DFT results

DFT (LDA) gives rutile TiO2 codoped with 2 In_Ti and 1 Mo_Ti per 16 f.u. (lowest-energy configuration found, relaxed to zero stress, space group P1, ideal rutile axes with a ≤ b, single domain at 0 K and constant strain) (remark: the same calculation in r2SCAN+rVV10 missed its lab check; the rutile cell can't hold a distortion that may lower it; undoped rutile TiO2 comes out much too soft) an ε_r along c between E = −1 and +1 MV/cm of 189, a dielectric polarization induced by a c-axis bias of 1 MV/cm of the stiffer polarity of 15.90 μC/cm2, an energy storage density at 1 MV/cm in the stiffer direction along the c axis of 7.79 J/cm³, an induced dipole moment per unit volume at 1 MV/cm along +c or −c, whichever is dielectrically softer of 17.37 μC/cm2 and a W_st at 1 MV/cm (field along the softer of ±c) of 8.66 J/cm³.

r²SCAN+rVV10 gives one triplet O2 molecule in Nb2O5 (amorphous) (energetically preferred site in one glass model, centered 2.87 Å from the nearest atom of the unperturbed network, closest approach O–O at 2.92 Å, guest at rest) (remark: a learned potential made the glass; the search can miss sites where the gas takes an electron or reacts) an ω_harm of the guest (highest mode, fixed host) of 1630 1/cm, a 2nd highest harmonic frequency from the guest-only partial Hessian of 140 1/cm, a harmonic wavenumber ν̃ of the 3rd highest guest mode in a rigid glass matrix of 110 1/cm, a 4th highest harmonic frequency from the guest-only partial Hessian of 100 1/cm, a 5th highest harmonic frequency from the guest-only partial Hessian of 80 1/cm and a 6th highest harmonic frequency from the guest-only partial Hessian of 60 1/cm.

DFT (r2SCAN) gives the fcc Cu Σ13 (431)[-111] symmetric tilt grain boundary containing W (area per solute atom of 0.98 nm²) (remark: only its sign was checked against measurements) a Rice-Wang change in work of separation per solute atom, solute at its most stable site on either fracture surface (negative if embrittling) of 0.05 eV and a solute-induced change in work of separation, with the solute at its most stable site on either fracture surface of 0.01 J/m^2.

LAK on r²SCAN geometries gives cubic SrTiO3 (Pm-3m) with Ce on 3.7% of the Ti sites (6.2×10²⁰ cm⁻³) (periodic array of neutral dopants, at the undoped r2SCAN lattice, no spin-orbit coupling) (remark: not checked against measurements; forms that distort the whole host were lower) a zone-folding-corrected conduction-band group velocity relative to the undoped band's, at the Fermi level that one electron per dopant would give of 1.01, a spectral weight of the unfolded conduction band at the level corresponding to one electron per dopant of 75 %, a Ce-projected weight of the conduction band at the E_F expected for one electron per dopant of 0.2 % and a site-projected conduction-band weight (replaced atom, before doping, at the level reached with one electron per dopant) of 3.6 %.

r²SCAN+rVV10 predicts that an N atom (bonded to 2 C and Si, and to Si of the surface; N-C 1.51 to 1.52 Å, N-Si 1.93 Å, N-surface Si 1.86 Å) of intact adsorbed SiH2(NEt2)2 on clean β-Si3N4(0001) surface (0.67 nm⁻² coverage) (remark: the surface is metastable, as it has a lower form; partly dissociated, with a bond stretched by over 18%; at best metastable, as a reacted form is lower) has a height above the topmost non-hydrogen atom of the adsorbate-free surface of 1.4 Å.

r²SCAN + transition-state theory with a kT/h prefactor gives an O vacancy near the interface of SiO2 on the polar faces of Al0.25Ga0.75N (5.9 Å into the amorphous SiO2 from interface 1, the metal face, (0001), of Al0.25Ga0.75N against SiO2, total charge 0, reaction: among the atoms of Si-Si + H2, a step that breaks H-H and forms Si-H and Si-H) (remark: one path at one site in one model; a more direct path may be much lower; may include a change elsewhere in the stack; not checked against measurements) a log10(k_rev/s⁻¹) with zero-point energy correction at 125 °C of -41.8 and a log10(k_rev/s⁻¹) with zero-point energy correction at 400 °C of -19.2.

hybrid DFT (HSE06) gives a Mn–Be defect pair (MnGa–BeGa) in GaN (charge +1, spin 1, about Cs symmetry, nucleus: Ga with 4 N at 1.93 to 2.03 Å, 3.22 Å from the atom with the most spin, mean of 2 alike) (remark: the isotropic part lacks core polarization) a ⁶⁹Ga isotropic hyperfine coupling of 22.7 MHz and a dipolar hyperfine coupling T(⁶⁹Ga) (A∥ = A_iso + 2T) of 1.38 MHz.

r²SCAN-D4//ωB97X-D3(BJ) predicts that the gas-phase ligand exchange RuF5 + SiCl4 → RuClF4 + SiCl3F (remark: not checked against measurements) has an activation enthalpy ΔH‡ at 298 K (quartet pathway, relative to isolated reactants) of -39.5 kJ mol⁻¹.